Calculated properties

diamond cubic Si in Fd-3m, Au on Si's site next to interstitial vanadium (V, which isn't a vacancy), charge +1, spin 1/2, about C2v symmetry, nucleus: Si with 4 Si at 2.34 to 2.36 Å, 4.81 Å from the atom with the most spin, mean of 2 alike / DD-PBE0 on HSE06 geometries (remark: the ground state is unsure; may be spin-contaminated; the isotropic part lacks core polarization) / Si-29 contact hyperfine constant: -24.6 MHz / ²⁹Si dipolar hyperfine coupling T (A∥ = a_iso + 2T): -2.06 MHz
4H-carborundum, aluminum–aluminum complex (Al_Si–Al_Si), 4H polytype, charge -1, spin 1/2, on the hexagonal site of Si and the hexagonal site of Si, about Cs symmetry, nucleus: Si with 4 C at 1.83 to 1.90 Å, 1.83 Å from the atom with the most spin, mean of 2 alike / HSE06 (remark: the isotropic part lacks core polarization) / Si-29 contact hyperfine constant: 19.7 MHz / ²⁹Si dipolar hyperfine coupling T (A∥ = a_iso + 2T): -0.21 MHz